| Compound | Symmetry | Theory | States at the Fermi level [per eV per atom] |
|---|---|---|---|
| Al3PdSc2 | P63/mmc | r²SCAN | 0.61 |